Calculated properties

When a (110)-cut slab of VNi5 intermetallic (about 9 Å thick ({311} on the underlying cubic axes), with Pd for the outermost Ni) is calculated with DFT-PBEsol, the mean NN distance is 2.417 Å, the vertical height h between the lowest and highest atoms is 8.705 Å and the substituent–host NN distance in the slab is 2.455 Å.

We ran DFT (r2SCAN) on the (10-10) surface plane of MgScCu2 intermetallic [#194] (3.8 Å film) and found that its mean NN distance is 2.476 Å, its film thickness t from the outermost nuclear positions is 2.474 Å and its minimum atomic pair distance r_min is 2.380 Å.

When a (100) film of BaCuGe3 (about 9 Å thick (on the ordered crystal's own axes), with Ag for the outermost Cu) is calculated with DFT-PBEsol, the mean NN distance is 2.671 Å, the vertical height h between the lowest and highest atoms is 6.848 Å and the substituent–host NN distance in the slab is 2.588 Å.

We ran DFT (r2SCAN) on the (100) surface of TiNi3Al4 [I4/mmm] (9.7 Å film) and found that its mean NN distance is 2.451 Å, its film thickness t from the outermost nuclear positions is 8.008 Å and its minimum atomic pair distance r_min is 2.353 Å.

When the (10-11) surface of Fe2Ir3 [R-3m] (4.6 Å film) is calculated with DFT (r2SCAN), the mean NN distance is 2.496 Å, the film thickness t from the outermost nuclear positions is 4.332 Å and the minimum atomic pair distance r_min is 2.410 Å.

When the (010) surface of Li2CaI4 [C2/m] (11.4 Å film) is calculated with hybrid DFT (HSE06), the mean NN distance is 2.756 Å, the film thickness t from the outermost nuclear positions is 9.605 Å and the minimum atomic pair distance r_min is 2.567 Å.

When the (11-20) InGeTe2 surface [#166] (6.4 Å film) is calculated with DFT (r2SCAN), the mean NN distance is 2.943 Å, the film thickness t from the outermost nuclear positions is 4.499 Å and the minimum atomic pair distance r_min is 2.795 Å.

We ran DFT-PBEsol on the (0001) surface plane of MnNi3 intermetallic [#166] (4.0 Å film) and found that its mean NN distance is 2.416 Å, its film thickness t from the outermost nuclear positions is 2.207 Å and its minimum atomic pair distance r_min is 2.394 Å.

When the (100) surface plane of Y2RhSi2 (yttrium rhodium silicide) [#127] (6.5 Å film) is calculated with DFT (r2SCAN), the mean NN distance is 2.664 Å, the film thickness t from the outermost nuclear positions is 5.300 Å and the minimum atomic pair distance r_min is 2.474 Å.

We ran DFT-PBEsol on a (11-20)-cut slab of LaZrPd2Sb2 (lanthanum zirconium palladium antimonide) (about 9 Å thick (on the ordered crystal's own axes), with Ce for the outermost La) and found that its mean NN distance is 2.748 Å, its vertical height h between the lowest and highest atoms is 7.295 Å and its substituent–host NN distance in the slab is 3.086 Å.

When the (110) surface of HfTi4C5 [I4/m] (9.8 Å film) is calculated with DFT (r2SCAN), the mean NN distance is 2.057 Å, the film thickness t from the outermost nuclear positions is 8.830 Å and the minimum atomic pair distance r_min is 1.926 Å.

We ran DFT-PBEsol on the (100) surface plane of URu2Si2 (uranium ruthenium silicide) [#139] (8.2 Å film) (remark: not the ground state) and found that its mean NN distance is 2.469 Å, its film thickness t from the outermost nuclear positions is 6.324 Å and its minimum atomic pair distance r_min is 2.308 Å.

We ran DFT (r2SCAN) on the (10-10) surface plane of YbCdSn intermetallic [#189] (12.9 Å film) and found that its mean NN distance is 3.018 Å, its film thickness t from the outermost nuclear positions is 11.88 Å and its minimum atomic pair distance r_min is 2.897 Å.

We ran DFT (r2SCAN) on the (101) surface plane of CuAl5 intermetallic [#123] (5.4 Å film) and found that its mean NN distance is 2.624 Å, its film thickness t from the outermost nuclear positions is 4.509 Å and its minimum atomic pair distance r_min is 2.516 Å.

We ran DFT (r2SCAN) on the (110) surface plane of LiScAuAl intermetallic [#216] (4.5 Å film) and found that its mean NN distance is 2.614 Å, its film thickness t from the outermost nuclear positions is 3.255 Å and its minimum atomic pair distance r_min is 2.503 Å.

We ran DFT-PBEsol on the (110) surface plane of CrAl intermetallic [#74] (6.1 Å film) (remark: doubtful) and found that its mean NN distance is 2.379 Å, its film thickness t from the outermost nuclear positions is 4.969 Å and its minimum atomic pair distance r_min is 2.161 Å.

We ran DFT (r2SCAN) on the (010) surface plane of VCr intermetallic [#65] (8.3 Å film) and found that its mean NN distance is 2.446 Å, its film thickness t from the outermost nuclear positions is 6.303 Å and its minimum atomic pair distance r_min is 2.424 Å.

When the (11-20) surface plane of Hf4AuZnN2 (hafnium gold zinc nitride) [#187] (4.8 Å film) is calculated with DFT (r2SCAN), the mean NN distance is 2.277 Å, the film thickness t from the outermost nuclear positions is 3.797 Å and the minimum atomic pair distance r_min is 2.073 Å.

When the (111) surface plane of Cs2WBr6 (cesium hexabromotungstate(IV)) [#225] (6.1 Å film) is calculated with DFT (r2SCAN), the mean NN distance is 2.799 Å, the film thickness t from the outermost nuclear positions is 2.933 Å and the minimum atomic pair distance r_min is 2.538 Å.

We ran DFT (r2SCAN) on the (10-10) surface plane of AuCu5 intermetallic [#189] (3.9 Å film) and found that its mean NN distance is 2.471 Å, its film thickness t from the outermost nuclear positions is 2.458 Å and its minimum atomic pair distance r_min is 2.433 Å.

We ran DFT-PBEsol on a (10-10) film of Zr3O (about 8 Å thick, with N for the outermost O) and found that its mean NN distance is 2.167 Å, its vertical height h between the lowest and highest atoms is 6.517 Å and its substituent–host NN distance in the slab is 2.035 Å.

We ran r²SCAN+D3(BJ) on a sheet of TaNbCSe2 [P3m1] (1 layer) and found that its mean NN distance is 2.387 Å, its vertical height h between the lowest and highest atoms is 5.871 Å and its lattice parameter along the a axis is 3.321 Å.

When the (11-20) surface of Sc4Zn3Al [R-3m] (4.7 Å film) is calculated with DFT (r2SCAN), the mean NN distance is 2.814 Å, the film thickness t from the outermost nuclear positions is 2.963 Å and the minimum atomic pair distance r_min is 2.772 Å.

When the (110) half-Heusler NiMnSb surface [#216] (4.1 Å film) is calculated with DFT-PBEsol, the mean NN distance is 2.402 Å, the film thickness t from the outermost nuclear positions is 2.305 Å and the minimum atomic pair distance r_min is 2.346 Å.